Computed values

We ran DD-RSH-CAM + a hydrogenic model with r2SCAN's band mass on a Bi_Sr center in cubic TiSrO3 (remark: spin-orbit coupling matters here, and is left out) and found that its ε(+1/0) − Ev is 4.27 eV and its donor ionization energy (+1/0) is 0.00 eV. We ran G0W0@r2SCAN + r2SCAN relaxation energies on a Nb_Sc center in cubic Sc2O3 (space group Ia-3) (on the 8a site with 6 O neighbours at a mean 2.12 Å) (remark: less sure for a partly filled d or f shell; the host's gap may be too narrow; not converged with the cell's size; not checked against measurements) and found that its ε(+2/+1) − Ev is 3.71 eV. Experimentally, Ge (Fd-3m) has a defect level above the valence band of 0.23 eV (for Hg, double acceptor, second level). When a Hg_Ge center in diamond-cubic Ge (space group Fd-3m) (in its lowest form at each charge) is calculated with r2SCAN, the ε(−1/−2) − Ev is 0.21 eV, the pressure derivative of the (-1/-2) level position above the valence-band maximum is 10 meV/GPa and the ∂(E_CBM − ε(-1/-2))/∂P is 37 meV/GPa. When a Pt_Y center in monoclinic Al3YN4 (space group Cm) (an ordered alloy) is calculated with DD-RSH-CAM (remark: spin-orbit coupling matters here, and is left out; less sure for a partly filled d or f shell; a charge may not be stable), the ε(−2/−3) − Ev is 4.10 eV and the Ec − ε(−2/−3) is 0.16 eV. We ran DD-RSH-CAM on Cu on Ce's site in ceria (CeO2) (space group Fm-3m) (remark: less sure for a partly filled d or f shell; r2SCAN misplaces the host's 4f levels; a lower state may be missing; this method missed its lab check) and found that its ε(+1/−2) − Ev is 2.06 eV, its Ec − ε(+1/−2) is 3.08 eV, its ε(−2/−3) − Ev is 4.77 eV and its Ec − ε(−2/−3) is 0.37 eV. We ran HSE06 on the C_O-Cu_i associate in α-quartz SiO2 (space group P3221) (net spin 1 μB at charge +2 and 2 μB at charge +1) (remark: may be a broken-symmetry spin state; the spin is unsure) and found that its ε(+2/+1) − Ev is 0.98 eV and its Ec − ε(+2/+1) is 6.84 eV. We ran DD-r2SCAN on the Ag_Zn-Na_Zn associate in zinc-blende ZnS (in its lowest form at each charge) (remark: the pair may not be bound; not checked against measurements) and found that its ε(−1/−2) − Ev is 1.50 eV, its pressure derivative of the (-1/-2) level position above the valence-band maximum is 8 meV/GPa and its ∂(E_CBM − ε(-1/-2))/∂P is 54 meV/GPa. We ran DD-RSH-CAM on Ag on Ge's site in alpha-quartz GeO2 (space group P3121) (remark: not converged with the cell's size; less sure for a partly filled d or f shell; a charge may not be stable; the host's gap may be too wide) and found that its ε(+2/+1) − Ev is 4.01 eV and its Ec − ε(+2/+1) is 4.37 eV. We ran HSE06 on r2SCAN geometries on an isolated Ge atom dissolved in a-SiO2 (OH:Si = 1:6) (mean over cells' lowest sites) (remark: not checked against measurements; the glass is a bond-switching model) and found that its ε(+2/0) − Ev is 3.16 eV. We ran HSE06 on the Bi_Si-Te_Si associate in diamond cubic Si (space group Fd-3m) (net spin 0 μB at charge +3 and 1 μB at charge +2) (remark: one charge is never the lowest (negative U); the pair isn't bound at some charges) and found that its ε(+3/+2) − Ev is 0.15 eV and its Ec − ε(+3/+2) is 0.99 eV. We ran HSE06 on a Bi_Mg center in cubic ordered Mg0.25Zn0.75Se (space group P-43m) (an ordered alloy) (remark: spin-orbit coupling matters here, and is left out; the host's gap may be too narrow) and found that its ε(+1/0) − Ev is 2.30 eV and its donor ionization energy (+1/0) is 0.34 eV. When an Ag_i center in rhombohedral AlLaO3 (space group R-3c) is calculated with r2SCAN with HSE06 band edges (remark: a lower state may be missing; less sure for a partly filled d or f shell; r2SCAN misplaces the host's 4f levels; the host's gap may be too narrow), the ε(+3/+2) − Ev is 1.19 eV, the Ec − ε(+3/+2) is 4.13 eV, the ε(+2/+1) − Ev is 1.81 eV and the Ec − ε(+2/+1) is 3.51 eV. We ran DD-r2SCAN on Al on Si's site next to Be on Si's site in 4H-SiC (space group P63mc) (in its lowest form at each charge) (remark: the spin is unsure; the pair may not be bound; its two charges lie on unlike sites or axes; not checked against measurements) and found that its ε(−1/−2) − Ev is 1.08 eV, its pressure derivative of the (-1/-2) level position above the valence-band maximum is 2 meV/GPa and its ∂(E_CBM − ε(-1/-2))/∂P is 1 meV/GPa. We ran HISS on Ge on Y's site in cubic Y2O3 (space group Ia-3) (on the Y site with 6 O neighbours at a mean 2.28 Å, net spin 0 μB at charge +1 and 1 μB at charge 0) (remark: one charge is never the lowest (negative U); this method missed its lab check) and found that its ε(+1/0) − Ev is 5.00 eV and its donor ionization energy (+1/0) is 1.42 eV. When Ni substitution at Mo paired with a neighbouring H adatom, free-standing 2D 2H-MoS2 is calculated with r2SCAN+rVV10 (remark: such values missed their lab check), the ε(+1/0) − Ev is 0.35 eV, the donor ionization energy (+1/0) is 1.42 eV, the absolute (+1/0) transition level (vacuum level = 0) is -5.81 eV, the acceptor ionization energy (0/−1) is 1.22 eV, the Ec − ε(0/−1) is 0.55 eV and the absolute (0/-1) transition level (vacuum level = 0) is -4.94 eV. We ran HISS on the In_Zn-V_Zn associate in wurtzite ZnO (space group P63mc) (net spin 1 μB at charge 0 and 0 μB at charge -1) (remark: this method missed its lab check) and found that its acceptor ionization energy (0/−1) is 1.34 eV and its Ec − ε(0/−1) is 2.12 eV. When Cr substitution at Mo paired with a neighbouring H adatom, free-standing 2D 2H-MoSe2 is calculated with dielectric-dependent range-separated hybrid r2SCAN (remark: the same atoms are lower as another defect; such values missed their lab check), the ε(+1/0) − Ev is 0.38 eV, the donor ionization energy (+1/0) is 2.06 eV, the absolute (+1/0) transition level (vacuum level = 0) is -5.61 eV, the acceptor ionization energy (0/−1) is 1.76 eV, the Ec − ε(0/−1) is 0.67 eV and the absolute (0/-1) transition level (vacuum level = 0) is -4.22 eV. We ran HSE06 on a Ba_In center in monoclinic ordered In0.125Al0.875N (space group Cm) (an ordered alloy) (remark: the host's gap may be too narrow; not checked against measurements) and found that its ε(+1/0) − Ev is 1.05 eV, its donor ionization energy (+1/0) is 3.49 eV, its acceptor ionization energy (0/−1) is 1.75 eV and its Ec − ε(0/−1) is 2.79 eV. When the Ba_Hf-Nb_Hf associate in baddeleyite-type HfO2 (in its lowest form at each charge) is calculated with r2SCAN (remark: not checked against measurements), the ε(−1/−2) − Ev is 3.58 eV, the pressure derivative of the (-1/-2) level position above the valence-band maximum is 10 meV/GPa and the ∂(E_CBM − ε(-1/-2))/∂P is -5 meV/GPa. When a Fe_i center in rhombohedral TiZrPb2O6 (space group R3m) is calculated with r2SCAN with HSE06 band edges (remark: a lower state may be missing; less sure for a partly filled d or f shell; the host's gap is unsure), the ε(+1/0) − Ev is 3.10 eV and the donor ionization energy (+1/0) is 0.78 eV. When a C_Se center in cubic ordered ZnSe0.25S0.75 (space group P-43m) (an ordered alloy) is calculated with HSE06 (remark: a charge may not be stable; the host's gap may be too narrow), the ε(+4/+3) − Ev is 0.05 eV and the Ec − ε(+4/+3) is 2.98 eV. We ran r2SCAN with HSE06 band edges on an Ag_i center in monoclinic ordered Sc0.125Al0.875N (space group Cm) (an ordered alloy) (remark: a lower state may be missing; less sure for a partly filled d or f shell; the carriers may be the host's own; a charge may not be stable; the host's gap may be too narrow) and found that its ε(+2/+1) − Ev is 0.33 eV and its Ec − ε(+2/+1) is 5.02 eV. We ran DD-RSH-CAM on Ti on In's site in InAl3P4 (space group P-43m) (an ordered alloy) (remark: less sure for a partly filled d or f shell; this method missed its lab check) and found that its ε(+1/0) − Ev is 0.78 eV, its donor ionization energy (+1/0) is 1.77 eV, its acceptor ionization energy (0/−1) is 1.98 eV and its Ec − ε(0/−1) is 0.57 eV. When a K_i center in orthorhombic ordered Mg0.5Zn0.5O (space group Pmc21) (an ordered alloy) is calculated with r2SCAN with HSE06 band edges + a hydrogenic model with r2SCAN's band mass (remark: a lower state may be missing; the host's gap may be too narrow), the ε(+1/0) − Ev is 3.78 eV and the donor ionization energy (+1/0) is 0.08 eV. We ran HSE06 on a F_Sb center in tetragonal ordered AlSb0.5As0.5 (space group P-4m2) (an ordered alloy) (remark: a charge may not be stable; spin-orbit coupling matters here, and is left out) and found that its ε(+2/0) − Ev is 0.23 eV and its Ec − ε(+2/0) is 1.11 eV. When an extra tungsten atom in amorphous hydrogenated silicon carbide (a-SiC:H) with H content of 42% (mean over cells' lowest sites) is calculated with r2SCAN (remark: not checked against measurements; the glass is a bond-switching model; an electronic state is unsure; inside a band), the ε(+2/+1) − Ev is -0.12 eV. We ran r2SCAN+rVV10 with HSE06 band edges + a polaron self-interaction correction on Ir on As's site in monoclinic As2Se3 (space group P21/c) (on the 4e site with 3 Se neighbours at a mean 2.43 Å) (remark: a lower state may be missing; spin-orbit coupling matters here, and is left out; less sure for a partly filled d or f shell) and found that its ε(+1/0) − Ev is 0.27 eV and its donor ionization energy (+1/0) is 1.72 eV. When a Te_S center in 1T-HfS2 is calculated with DD-RSH-CAM, the ε(+4/0) − Ev is 0.50 eV and the Ec − ε(+4/0) is 1.57 eV. When neighbouring Mg_B + V_N pair in unsupported monolayer h-BN is calculated with r2SCAN+rVV10 (remark: such values missed their lab check), the ε(+1/0) − Ev is -0.35 eV, the absolute (+1/0) transition level (vacuum level = 0) is -6.39 eV, the acceptor ionization energy (0/−1) is 3.86 eV and the absolute (0/-1) transition level (vacuum level = 0) is -2.18 eV. We ran DD-RSH-CAM on a Pd_i center in cubic ordered Mg0.125Zn0.875Se (space group F-43m) (an ordered alloy) (remark: a lower state may be missing; less sure for a partly filled d or f shell; a charge may not be stable; this method missed its lab check) and found that its ε(+2/+1) − Ev is 0.21 eV and its Ec − ε(+2/+1) is 2.99 eV. When the Sn_In-V_In associate in CuAu-I ordered In0.5Ga0.5As (space group P-4m2) (an ordered alloy, in its lowest form at each charge) is calculated with r2SCAN (remark: the spin is unsure; not checked against measurements), the acceptor ionization energy (0/−1) is 0.05 eV, the pressure derivative of the (0/-1) level position above the valence-band maximum is -22 meV/GPa and the ∂(E_CBM − ε(0/-1))/∂P is 118 meV/GPa. When a Hg_Mg center in periclase (MgO) (net spin 1 μB at charge -1 and 0 μB at charge -2) is calculated with DD-r2SCAN, the ε(−1/−2) − Ev is 7.09 eV and the Ec − ε(−1/−2) is 1.54 eV.